Simulation summary

| compound | symmetry | theory | remark | electron effective mass [m_0] |
|---|---|---|---|---|
| CaB2ZrO6 | R-3c | SCAN+rVV10 | - | 1.99 |
| HgPb3S3Se | R3m | DFT-LDA | doubtful | 0.20 |
| trigonal CsRbLiInH6 | P3m1 | PBEsol+D3(BJ)+SOC | - | 0.43 |
| KTlH2Cl4 | I422 | vdW-DF2 | - | 0.60 |
| orthorhombic Rb3CuI2 | Immm | HLE17 | doubtful | 1.23 |
| tetragonal SnPbTi2O6 | I4mm | mBJ | doubtful | 1.30 |
| AlB4N5 | I-4 | DFT (PBEsol) | - | 0.41 |
| monoclinic MgBe2Se3 | Cc | DFT (PBEsol) | - | 0.38 |
| orthorhombic Cu2ZnSiS2Te2 | Fmm2 | DFT (r2SCAN) | - | 0.30 |
| trigonal TiSnPtSe6 | P312 | SCAN+rVV10 | doubtful | 0.99 |
| Rb2BiIO6 | Fm-3m | TASK | - | 0.31 |
| HfSi2C3 | Pmm2 | LAK | - | 0.38 |
| SnB2TiO6 | R-3 | DFT-LDA | doubtful | 1.79 |
| tetragonal Cd2AsCl | I-42d | r2SCAN+D3(BJ) | - | 0.12 |
| Cs2SrSn2Se4 | C2/m | TASK | - | 0.44 |
| AgGa5Te8 | P-42m | DFT (PBEsol) | doubtful: the gap is so narrow that the bands may be inverted | 0.08 |
| Cu2Al2STe3 | C2 | mBEEF | - | 0.21 |
| tetragonal HfPtO4 | I41md | vdW-DF-C09 | - | 0.95 |
| monoclinic Sr9P5N | Cm | BLYP | - | 0.26 |
| AcZn2VN4 | I-42m | DFT (r2SCAN) | - | 0.94 |
| trigonal HgBe7S5Se3 | P3m1 | DFT (PBEsol) | - | 0.73 |
| rhombohedral Pb3ZnSe2Te2 | R3m | DFT (r2SCAN) | - | 0.20 |
| cubic potassium hexafluorotantalate(V) | Fm-3m | DFT-LDA | doubtful | 6.29 |
| rhombohedral MnPtO3 | R-3 | hybrid DFT (HSE06) | - | 2.02 |
| hexagonal KHIBr | P63mc | DFT (PBEsol) | - | 0.41 |
| CdMg3O4 | Cmmm | vdW-DF-cx | - | 0.27 |
| Cs2ZrBrCl5 | Cm | rMGGAC | doubtful | 2.96 |
| trigonal Cd3Be3S2Se4 | P3m1 | DFT (PBEsol) | - | 0.17 |
| K2ZnPbO4 | P2/m | DFT (r2SCAN) | - | 0.37 |
| tetragonal Al4Sn2TeS | I-4 | DFT (PBEsol) | - | 0.12 |
| triclinic Na2HgSnSeS3 | P1 | DFT (PBEsol) | - | 0.25 |
| monoclinic PbMgSSe | C2/m | GLLB-SC | - | 0.43 |